Simulation summary

We ran RPBE ΔSCF on r²SCAN+rVV10 geometries on a surface Cu atom (bonded to 9 Cu, and to Al of the adsorbate; level with the adsorbate-free surface's top heavy atom; one of 2 alike) beside intact adsorbed AlHMe2 on bare Cu(111) (coverage 1.14 per nm²) (remark: its lab check passed, but had no case like this) and found that its Fermi-referenced Cu 2p3/2 XPS binding energy calibrated to a single measured peak is 932.71 eV and its copper 2p3/2 core-electron binding energy shift (ΔCEBE) from the same level in the substrate is -0.10 eV.